Calculated properties

FeCo in Pm-3m, on the lattice of FePd by PBEsol → net magnetic moment μ 2.37 μB/atom [experiment: unstrained FeCo (CsCl type (B2), Pm-3m): saturation moment per atom = 2.35 μB (atomically ordered)]
Bi₂FeAlO₆ in Pmm2 by revPBE (remark: not the ground state) → net magnetic moment μ 0.50 μB/atom